Calculated properties

r²SCAN gives Ir-193 Mossbauer data on orthorhombic Y2MgIr2 (Immm) an Ir quadrupole splitting of -4.87 mm/s, a main component V_zz of the EFG tensor at Ir of -31.2 ×10²¹ V/m² and an asymmetry parameter η of the Ir EFG tensor of 0.29. r²SCAN predicts that Ir-193 Mossbauer data on rhombohedral Nb3Fe8Ir (R3m) has an Ir quadrupole splitting of 0.00 mm/s, a main component V_zz of the EFG tensor at Ir of 0.014 ×10²¹ V/m² and an asymmetry parameter η of the Ir EFG tensor of 0.00. r²SCAN gives Ir-193 Mossbauer data on monoclinic NbIr (P21/m) an Ir quadrupole splitting of 1.33 mm/s, a main component V_zz of the EFG tensor at Ir of 7.70 ×10²¹ V/m² and an asymmetry parameter η of the Ir EFG tensor of 0.89. r²SCAN gives Au-197 Mossbauer data on orthorhombic SrAu (Pnma) an Au quadrupole splitting of 1.44 mm/s, a main component V_zz of the EFG tensor at Au of 12.7 ×10²¹ V/m² and an asymmetry parameter η of the Au EFG tensor of 0.67. r²SCAN predicts that Ir-193 Mossbauer data on tetragonal ScTiIr2 (P4/mmm) has an Ir quadrupole splitting of 1.24 mm/s, a main component V_zz of the EFG tensor at Ir of 8.03 ×10²¹ V/m² and an asymmetry parameter η of the Ir EFG tensor of 0.00. r²SCAN gives Au-197 Mossbauer data on tetragonal SrMg2AuSn (I4mm) an Au quadrupole splitting of -1.45 mm/s, a main component V_zz of the EFG tensor at Au of -13.6 ×10²¹ V/m² and an asymmetry parameter η of the Au EFG tensor of 0.00. r²SCAN gives Au-197 Mossbauer data on monoclinic AuSb2As (Cm) an Au quadrupole splitting of 1.20 mm/s, a main component V_zz of the EFG tensor at Au of 9.98 ×10²¹ V/m² and an asymmetry parameter η of the Au EFG tensor of 0.93. r²SCAN predicts that Ir-193 Mossbauer data on tetragonal HfIrPdZn (I-4m2) has an Ir quadrupole splitting of 0.57 mm/s, a main component V_zz of the EFG tensor at Ir of 3.67 ×10²¹ V/m² and an asymmetry parameter η of the Ir EFG tensor of 0.00. r²SCAN predicts that Ir-193 Mossbauer data on monoclinic Sr4IrBi (C2/c) has an Ir quadrupole splitting of -3.19 mm/s, a main component V_zz of the EFG tensor at Ir of -19.7 ×10²¹ V/m² and an asymmetry parameter η of the Ir EFG tensor of 0.54. r²SCAN predicts that Ir-193 Mossbauer data on orthorhombic Ba6IrAu2 (Pnnm) has an Ir quadrupole splitting of 0.33 mm/s, a main component V_zz of the EFG tensor at Ir of 2.05 ×10²¹ V/m² and an asymmetry parameter η of the Ir EFG tensor of 0.50. r²SCAN predicts that Au-197 Mossbauer data on monoclinic Ba3Ag3Au (C2/m) has an Au quadrupole splitting of 2.43 mm/s, a main component V_zz of the EFG tensor at Au of 22.8 ×10²¹ V/m² and an asymmetry parameter η of the Au EFG tensor of 0.18. r²SCAN gives Ir-193 Mossbauer data on tetragonal La2IrPd3Ge4 (P4mm) an Ir quadrupole splitting of 0.20 mm/s, a main component V_zz of the EFG tensor at Ir of 1.30 ×10²¹ V/m² and an asymmetry parameter η of the Ir EFG tensor of 0.00. r²SCAN predicts that Au-197 Mossbauer data on monoclinic Sc8IrAu2 (C2/m) has an Au quadrupole splitting of -2.15 mm/s, a main component V_zz of the EFG tensor at Au of -19.4 ×10²¹ V/m² and an asymmetry parameter η of the Au EFG tensor of 0.51. r²SCAN predicts that the 193Ir Mössbauer spectrum of Sc5IrCu4 (P4/mmm) has an Ir quadrupole splitting of -0.39 mm/s, a main component V_zz of the EFG tensor at Ir of -2.56 ×10²¹ V/m² and an asymmetry parameter η of the Ir EFG tensor of 0.00. r²SCAN predicts that Ir-193 Mossbauer data on tetragonal Ni12IrCu3 (P4/mmm) has an Ir quadrupole splitting of -0.38 mm/s, a main component V_zz of the EFG tensor at Ir of -2.47 ×10²¹ V/m² and an asymmetry parameter η of the Ir EFG tensor of 0.00. r²SCAN gives Ir-193 Mossbauer data on orthorhombic IrCu5Al6 (Immm) an Ir quadrupole splitting of -0.76 mm/s, a main component V_zz of the EFG tensor at Ir of -4.61 ×10²¹ V/m² and an asymmetry parameter η of the Ir EFG tensor of 0.68. r²SCAN gives Au-197 Mossbauer data on tetragonal Zr2Au2In (P4/mbm) an Au quadrupole splitting of -1.06 mm/s, a main component V_zz of the EFG tensor at Au of -9.56 ×10²¹ V/m² and an asymmetry parameter η of the Au EFG tensor of 0.51. r²SCAN predicts that Au-197 Mossbauer data on tetragonal MoNi2Au (P4/mmm) has an Au quadrupole splitting of 1.34 mm/s, a main component V_zz of the EFG tensor at Au of 12.6 ×10²¹ V/m² and an asymmetry parameter η of the Au EFG tensor of 0.00. r²SCAN predicts that Ir-193 Mossbauer data on tetragonal U2IrC2 (I4/mmm) has an Ir quadrupole splitting of -8.49 mm/s, a main component V_zz of the EFG tensor at Ir of -55.1 ×10²¹ V/m² and an asymmetry parameter η of the Ir EFG tensor of 0.00. r2SCAN+rVV10 predicts that the 193Ir Mössbauer spectrum of Sr2IrZn (R3m) has an Ir quadrupole splitting of 2.14 mm/s, a main component V_zz of the EFG tensor at Ir of 13.9 ×10²¹ V/m² and an asymmetry parameter η of the Ir EFG tensor of 0.00. r²SCAN gives Ir-193 Mossbauer data on tetragonal Li2Mg2IrAuIn2 (P-4m2) an Ir quadrupole splitting of -0.08 mm/s, a main component V_zz of the EFG tensor at Ir of -0.53 ×10²¹ V/m² and an asymmetry parameter η of the Ir EFG tensor of 0.00. r²SCAN gives Au-197 Mossbauer data on orthorhombic Ta2Au (Fmmm) an Au quadrupole splitting of -2.92 mm/s, a main component V_zz of the EFG tensor at Au of -26.7 ×10²¹ V/m² and an asymmetry parameter η of the Au EFG tensor of 0.46. r2SCAN+rVV10 predicts that Au-197 Mossbauer data on rhombohedral Rb8AuI4Br3 (R-3m) has an Au quadrupole splitting of -0.19 mm/s, a main component V_zz of the EFG tensor at Au of -1.78 ×10²¹ V/m² and an asymmetry parameter η of the Au EFG tensor of 0.00. r²SCAN gives Ir-193 Mossbauer data on orthorhombic Y4Ni3Ir (Pmm2) an Ir quadrupole splitting of 2.49 mm/s, a main component V_zz of the EFG tensor at Ir of 16.1 ×10²¹ V/m² and an asymmetry parameter η of the Ir EFG tensor of 0.13.